Computed values

reaction Ru(C2H5)Cp(CO)2* → RuCp(CO)2* + C2H5* on Ru(0001) precovered with 3.1 C2H5 per nm², slab cell with a surface area of 1.59 nm² / r2SCAN+rVV10//rev-vdW-DF2 (remark: the same calculation in rev-vdW-DF2 missed its lab check on clean surfaces' barriers; the barrier may be too high, as the path starts above the reactants' lowest state) / energy barrier for the surface reaction from the adsorbed initial state: 0.95 eV / E$_{TS}$ relative to the gas-phase reactant: -2.30 eV / coverage-induced shift of the transition-state energy from its clean-surface value, both relative to the gas phase: 0.61 eV